First-principles data

trigonal V₃Mo₂Cr₄ in P3̄m1 was studied in r²SCAN, where its energy of formation equals 0.06 eV/atom.

AuAsF6 in Fm-3m was studied in DFT-LDA, where its energy of formation equals -1.68 eV/atom.

cubic KHgF₃ in Pm3̄m was studied in LDA+SOC (remark: doubtful: it includes the strain energy of another functional's geometry), where its energy of formation equals -2.07 eV/atom.

Within GGA-PBEsol, tetragonal Ag₂LiSbSe₄ in I4̄2m is found to have an energy of formation of -0.28 eV/atom.

Co3Ni3In2 in R3m was studied in GGA-PBEsol, where its energy of formation equals 0.11 eV/atom.

tetragonal Nb₃Al₂ in P4/mbm was studied in vdW-DF-C09 (remark: doubtful: it includes the strain energy of another functional's geometry), where its energy of formation equals -0.21 eV/atom.

Within PBEsol+D3(BJ), monoclinic LiBiO₂ in P2₁/m is found to have an energy of formation of -1.54 eV/atom.

Within HSE06+D3(BJ), monoclinic NbSn₂Te₃SSe₂ in Cm is found to have an energy of formation of -0.41 eV/atom.

Within PET-MAD-S 1.6 (machine-learned potential), orthorhombic SrCaBeP₂ in Cmc2₁ is found to have an energy of formation of -1.10 eV/atom.

Within r²SCAN, tetragonal CuGa₂SbS₂ in I4̄m2 is found to have an energy of formation of -0.43 eV/atom.

Ga3B3N4P2 in P3m1 was studied in r2SCAN+rVV10, where its energy of formation equals -0.35 eV/atom.

Within WC, triclinic ScSeTe in P1̄ (remark: doubtful: it includes the strain energy of another functional's geometry) is found to have an energy of formation of -1.14 eV/atom.

tetragonal Ru₂Co₅Ni in I4/mmm was studied in DFT-LDA, where its energy of formation equals 0.13 eV/atom.

In7GaSe5S3 in P3m1 was studied in optB86b-vdW (remark: doubtful: it includes the strain energy of another functional's geometry), where its energy of formation equals -0.51 eV/atom.

orthorhombic Hf₂NbC₂N in Imm2 was studied in r2SCAN+SOC, where its energy of formation equals -1.26 eV/atom.

Within BEEF-vdW, rhombohedral Sr₃Lu₄O₉ in R3 (remark: doubtful: it includes the strain energy of another functional's geometry) is found to have an energy of formation of -3.30 eV/atom.

TaWV2S8 in P3m1 was studied in GGA-PBEsol (remark: doubtful: it includes the strain energy of another functional's geometry), where its energy of formation equals -1.04 eV/atom.

rhombohedral CaZrNi₂Sb₂ in R3m was studied in revTPSS (remark: doubtful: it includes the strain energy of another functional's geometry), where its energy of formation equals -0.72 eV/atom.

Within DFT-LDA, Ta5CN4 in R-3m is found to have an energy of formation of -1.17 eV/atom.

BaCuSn2 in Cmcm was studied in DFT-LDA (remark: doubtful: it includes the strain energy of another functional's geometry), where its energy of formation equals -0.51 eV/atom.

orthorhombic IrCoNiSi₆ in Imm2 was studied in r2SCAN+rVV10 (remark: doubtful: it includes the strain energy of another functional's geometry), where its energy of formation equals -0.47 eV/atom.

monoclinic Cu₂WS₅ in C2/m was studied in r²SCAN, where its energy of formation equals -0.27 eV/atom.

Within OFR2, trigonal Co₂Ga₃ in P3̄m1 is found to have an energy of formation of -0.27 eV/atom.

hexagonal CsTiI₃ in P6₃/mmc was studied in DFT-LDA (remark: doubtful: it includes the strain energy of another functional's geometry), where its energy of formation equals -1.54 eV/atom.

Within SCAN+rVV10, Ni2AuCuSn4 in P-3m1 (remark: doubtful: it includes the strain energy of another functional's geometry) is found to have an energy of formation of -0.22 eV/atom.

monoclinic LaY₅Sb₆ in C2/m was studied in MS1 (remark: doubtful: it includes the strain energy of another functional's geometry), where its energy of formation equals -1.25 eV/atom.

Within SevenNet-0 (machine-learned potential), orthorhombic Ag₂TiTe₃ in Cmc2₁ is found to have an energy of formation of -0.27 eV/atom.

Within r²SCAN, monoclinic Y₂Mn₂Ga₂Ge in C2/m is found to have an energy of formation of -0.26 eV/atom.

A sheet of CdI2 was studied in DFT-LDA, where its energy of formation equals -0.89 eV/atom.

tetragonal W₈Pt in I4/mmm was studied in PET-MAD-S 1.6 (machine-learned potential), where its energy of formation equals 0.02 eV/atom.

Within GGA-PBEsol, orthorhombic Li₂PbI₄ in Imma is found to have an energy of formation of -1.08 eV/atom.

trigonal Co₂Cu₇ in P3̄1m was studied in HSE, where its energy of formation equals 0.02 eV/atom.